Computed values

## rutile TiO2 with 1 In for Ti and 1 Ta for Ti in 16 formula units, lowest arrangement found, stress-free, space group Cm, the ideal rutile cell's axes a ≤ b
PBEsol on r2SCAN+rVV10 geometries results
remark: not checked against measurements; the rutile cell can't hold a distortion that may lower it
average tantalum Born charge along a: 7.35 e
mean Ta BEC along b: 7.35 e
mean Z*cc(Ta): 8.63 e
average oxygen Born charge along a: -3.03 e
mean O BEC along b: -3.03 e
mean Z*cc(O): -3.66 e